AgBC4N4 (P-43m): calculated and measured properties

Density. In the lab it is 1.964 g/cm³ (cubic, X-ray density). Calculations give 1.98 g/cm³ with r2SCAN+rVV10, 1.95 g/cm³ with DFT (r2SCAN), 1.913 g/cm³ with hybrid DFT (HSE06) and 2.013 g/cm³ with DFT (PBEsol).

Lattice constant a. In the lab it is 5.732 Å (cubic). Calculations give 5.744 Å with DFT (r2SCAN), 5.685 Å with DFT (PBEsol) and 5.783 Å with hybrid DFT (HSE06).